Calculated properties

When the etch step (*Si)2(*SiF)GeF + F(g) → (*Si)2GeF2 + *SiF• (F• breaking the Ge-Si dimer bond, from the Ge side) on Si<sub>0.5</sub>Ge<sub>0.5</sub>(100)-(2×1) surface, each dimer atom capped by one F (Ge site with initial d(Ge–F) = 1.74 Å and d(Ge–Si) = 2.40, 2.41, 2.46 Å, 1.22 nm² supercell) is calculated with RPBE//r2SCAN+rVV10 (remark: r2SCAN+rVV10 missed its lab check on barriers; a barrierless path may exist; its electronic state is in doubt; one random arrangement of the alloy; semilocal DFT tends to lower or remove radicals' barriers), the forward activation energy, relative to the initial state (IS) is 0.16 eV, the E<sub>TS</sub> − E<sub>separated</sub> reactants is -2.53 eV and the activation energy of the reverse reaction is 0.27 eV.

We ran RPBE//r2SCAN+rVV10 on the etch step CF3I(g) → CF3 (on 1 O) + I (on 2 Hf) (CF3I breaking its C-I bond) on clean (001)-oriented slab of monoclinic HfO<sub>2</sub> (1.06 nm² surface cell) (remark: not checked against measurements; the surface is metastable, as it has a lower form) and found that its intrinsic activation energy (relative to the adsorbed reactant) is 1.90 eV, its E<sub>TS</sub> − E<sub>separated</sub> reactants is 2.08 eV, its activation energy of the reverse reaction is 3.51 eV and its max_(i<j) (E<sub>j</sub> − E<sub>i</sub>) along the reaction path is 2.08 eV.

When the reaction GeH2(g) + Cl* → GeH2Cl* (insertion in a surface bond) at a surface Si atom on chlorine-terminated Si(110) surface (1.25 nm² surface cell) is calculated with HSE06-D3(BJ)//r2SCAN+rVV10 (remark: not checked against measurements; includes the strain of a crowded layer), the activation barrier from the adsorbed state is 0.51 eV, the E<sub>TS</sub> − E(separated reactants) is 0.05 eV, the activation energy of the reverse reaction is 0.42 eV and the ΔE‡_overall, largest rise from any state to a subsequent one is 0.51 eV.

We ran RPBE//r2SCAN+rVV10 on the reaction HfCp(OMe)3 → Hf(C5H5)(OMe)2* + OMe* (HfCp(OMe)3 = (cyclopentadienyl)trimethoxohafnium) on bare Co(0001) (0.84 nm² cell) (remark: r2SCAN+rVV10 missed its lab check on barriers; crowded by its periodic images) and found that its E<sub>a</sub> from the adsorbed state is 0.51 eV and its energy of the transition state with respect to the separated reactants is 1.33 eV.

When the reaction Ge-H* + InMe3 → Ge-InMe2* + CH4 (ligand exchange on a hydrogen-ended surface) on Ge(100)-(2×1):H, one H per surface dimer atom (1.28 nm² surface cell) is calculated with ωB97M-V//r2SCAN+rVV10 (remark: not checked against measurements), the activation barrier from the adsorbed state is 1.18 eV, the E<sub>TS</sub> − E(separated reactants) is 0.57 eV, the activation energy of the reverse reaction starting from the adsorbed products is 2.14 eV and the maximum uphill energy along the full pathway through desorption, from any state to any later one is 1.18 eV.

When the reaction Mo(CO)6 → Mo(CO)5* + CO (neutral ligand's displacement) on low-cristobalite SiO<sub>2</sub>(101) with 4.9 single silanol groups per square nanometre (1.63 nm² surface cell) is calculated with HSE06-D3(BJ)//r2SCAN+rVV10 (remark: not checked against measurements), the activation barrier from the adsorbed state is 1.34 eV, the E<sub>TS</sub> − E(separated reactants) is 0.73 eV, the activation energy of the reverse reaction starting from the adsorbed products is 0.59 eV and the maximum uphill energy along the full pathway through desorption, from any state to any later one is 1.34 eV.

We ran HSE06-D3(BJ)//r2SCAN+rVV10 on the etch step (*N)SiF3 + HCl(g) → *NH + SiClF3(g) (HCl breaking the last Si-N back bond; once the site has reacted with 2 HF) on β-Si<sub>3</sub>N<sub>4</sub>(0001) with OH and NH coverages of 6.0 and 6.0 nm⁻² (1.50 nm² surface cell) (remark: r2SCAN+rVV10 missed its lab check on barriers; the reference surface relaxed to a lower form; the surface is metastable, as it has a lower form) and found that its energy barrier from the adsorbed reactants to the transition state is 1.09 eV, its energy of the transition state with respect to the infinitely separated reactants is 0.65 eV and its reverse barrier height measured from the adsorbed product state is 1.17 eV.

When the etch step *Al + *OH + HCl(g) → *Al-Cl + H2O(g) (HCl turning OH into H2O; once the site has reacted with 1 HCl) on bare alpha-Al<sub>2</sub>O<sub>3</sub>(0001) (1.37 nm² surface cell) is calculated with HSE06-D3(BJ)//r2SCAN+rVV10 (remark: not checked against measurements; a barrierless path may exist; the barrier may be largely the molecule's release from another site), the intrinsic activation energy (relative to the adsorbed reactant) is 0.69 eV, the E<sub>TS</sub> − E<sub>separated</sub> reactants is -0.25 eV, the E<sub>a</sub>,rev (from the adsorbed products) is 0.64 eV and the effective activation energy E<sub>a</sub>,eff (largest uphill climb from any state to a later one, desorption included) is 1.52 eV.